Computed values

Q: What does r²SCAN give for BaCuAg (No. 187)?
A: The volume is 27 Å³/atom.

Q: What does PBEsol, quasi-harmonic to first order give for PrBi (praseodymium monobismuthide) (No. 225)?
A: The mean linear thermal expansion at 300 K by PBEsol is 10.9 10⁻⁶/K, the mean linear thermal expansion from 300 to 1000 K by PBEsol is 11.1 10⁻⁶/K, the mean Grüneisen parameter at 300 K by PBEsol is 1.49 and the thermal pressure coefficient at 300 K by PBEsol is 1.80 MPa/K.

Q: What does HSE give for LiSr$_2$NiN$_2$ (No. 47)?
A: The volume is 17 Å³/atom.

Task: estimate the r2SCAN+rVV10 result for LiBa$_2$CuTe$_4$ (No. 115).
Answer: net moment 0.0 μB/atom

Q: What does r2SCAN+rVV10 give for BaSrAu2Sb2 (P-6m2)?
A: The density is 8.14 g/cm³, the energy above competing phases is 29 meV/atom, the cohesive energy is 3.90 eV/atom and the states at Fermi level is 0.17 per eV per atom.

Q: What does r2SCAN+rVV10 with independent particles and HSE06's gap, at long wavelengths give for Ca3SbP (Pm-3m)?
A: The long-wave birefringence by independent particles is 0.000 and the long-wave refractive index by independent particles is 3.11.

Q: What does r²SCAN give for Ruddlesden–Popper NaSmTiO$_4$ (No. 129) (remark: without LO-TO splitting)?
A: The top optical phonon is 901 cm-1.

Task: estimate the HSE06 with spin-orbit coupling result for InSnSeCl (No. 31).
Answer: excess of the least direct gap over the band gap by HSE06 with spin-orbit coupling 0.23 eV and narrowing of HSE06's band gap by spin-orbit coupling 0.04 eV

Q: What does r2SCAN+rVV10 give for Zn$_2$P$_2$Se$_6$ (zinc phosphorus triselenide) (No. 148)?
A: The density-of-states mass of the electrons is 0.25 mₑ, the electron mass in the lightest direction is 0.15 mₑ, the electron mass in the heaviest direction is 0.73 mₑ, the electrons' distance to the next band at their edge is 0.87 eV, the density-of-states mass of the holes is 3.19 mₑ and the hole mass in the lightest direction is 0.46 mₑ.

Q: What does r²SCAN give for SrTm$_2$UO$_7$ (No. 63) (remark: 4f moments left out)?
A: The net moment is 0.0 μB/atom.

Q: What does r2SCAN+U give for NiCo2MnO6 (R3)?
A: The net moment is 0.0 μB/atom.

Task: estimate the r²SCAN result for KNaCl$_2$ (No. 74).
Answer: volume 27 Å³/atom

Q: What does GGA-PBEsol give for Al$_2$VO$_4$(PO$_4$) (No. 1)?
A: The energy of formation is -2.6 eV/atom.

Q: What does GGA-PBEsol give for β-zirconium monosilicide?
A: The resistivity at 300 K of a square wire 8 nm wide is 33.2 μΩ cm.

Q: What does PBEsol, harmonic give for Li$_3$MgPdAu$_3$ (No. 166)?
A: The lowest optical phonon at Γ (negative if imaginary) by PBEsol is 29 cm⁻¹, the highest phonon at Γ without the LO shift by PBEsol is 380 cm⁻¹, the lowest phonon among the waves that double the cell (negative if imaginary) by PBEsol is 12 cm⁻¹ and the top of the phonon spectrum by PBEsol is 413 cm⁻¹.

Task: estimate the perturbation theory (r2SCAN) result for Rb2Ca2TeO6 (C2/m).
Answer: electronic permittivity, as AMSET was given it 2.9

Q: What does r2SCAN+rVV10 give for β-tellurium(IV) oxide?
A: The net moment is 0.0 μB/atom.

Task: estimate the r2SCAN, quasi-harmonic to first order result for KW2O6 (Fm-3m).
Answer: mean linear thermal expansion at 300 K by r2SCAN 4.5 10⁻⁶/K, mean linear thermal expansion from 300 to 1000 K by r2SCAN 5.7 10⁻⁶/K, mean Grüneisen parameter at 300 K by r2SCAN 1.30 and thermal pressure coefficient at 300 K by r2SCAN 3.20 MPa/K

Task: estimate the GGA-PBEsol result for TcIr$_4$PtBe$_4$ (No. 123).
Answer: volume 11 Å³/atom

Task: estimate the r²SCAN result for K$_2$AlNbO$_5$ (No. 194).
Answer: net moment 0.0 μB/atom

Task: estimate the r²SCAN result for chalcopyrite BeCN$_2$ (No. 122).
Answer: calculated band gap 4.4 eV

Q: What does r²SCAN give for BaAgGe (No. 194)?
A: The energy of formation is -0.5 eV/atom.

Task: estimate the anisotropic Eliashberg theory in PBEsol result for Li$_2$HgCd (No. 225).
Answer: superconducting temperature by anisotropic Eliashberg theory 0.8 K

Task: estimate the r²SCAN result for Li3Cu3Nb2S8 (I213).
Answer: energy of formation -1.0 eV/atom